| Formula | System | Theory | Remark | Nickel-carbon distance in the activated complex (bond being broken) [Å] | C-H separation at the saddle point for the nascent bond [Å] | TS imaginary mode frequency with a frozen slab (absolute value) [cm-1] | Transition-state net Bader charge of the adsorbate [e] | Zero-point energy correction to the forward activation energy [eV] |
|---|---|---|---|---|---|---|---|---|
| the reaction Ni(CH2CHCH2)2* + H* → Ni(CH2CHCH2)* + CH3CHCH2* on Si-terminated NiSi2(111) precovered with 7.8 H per nm² | 1.15 nm² cell | rev-vdW-DF2 | the barrier may be too low, as DFT didn't follow the whole path; DFT didn't follow the whole path | 2.77 | 1.10 | 105 | -0.91 | 0.06 |